Computed values

Within DD-PBE0 on HSE06 geometries, F on O's site next to N on O's site in HfO2 (space group Pca21) (charge -1, spin 1/2, on the O site with 3 Hf at a mean 2.10 Å and the O site with 4 Hf at a mean 2.18 Å, about C1 symmetry, nucleus: Hf with 7 O at 2.06 to 2.25 Å, 3.15 Å from the atom with the most spin) (remark: hardly checked against measurements for such a metal; this charge is never the stable one; the electron may be partly the host's own; the orbital term is left out, and may be large; the isotropic part lacks core polarization) is found to have an isotropic ¹⁷⁷Hf hyperfine coupling a of -3.95 MHz and an axial ¹⁷⁷Hf hyperfine coupling b (A∥ = a + 2b) of 8.64 MHz.